First-principles data

[r²SCAN] Y₆Mg₂₂Zr in No. 160: mean atomic volume = 25 A^3/atom
[r²SCAN] ZnAl₂GeN₄ in No. 31: formation energy per atom = -1.0 eV atom⁻¹
[r²SCAN] Zr₂₅Te₄₈ (0001) in No. 162: r2SCAN-calculated fluorine adsorption energy ΔE_F = 0.04 eV
[r²SCAN] Li₃LaN₂ in No. 26: formation energy per atom = -0.8 eV atom⁻¹
[r²SCAN] Lu₄Te₅ in No. 2: mean atomic volume = 30 A^3/atom
[r²SCAN] ThHfPd₆ in No. 194: shear elastic modulus = 66 GPa, Young's modulus = 175 GPa
[r2SCAN+rVV10] GeTa2O6 in Cc: shear elastic modulus = 74 GPa, Young's modulus = 186 GPa
[GGA-PBEsol] LiTi₂N₃ in No. 71: magnetic moment per atom = 0.0 μB per atom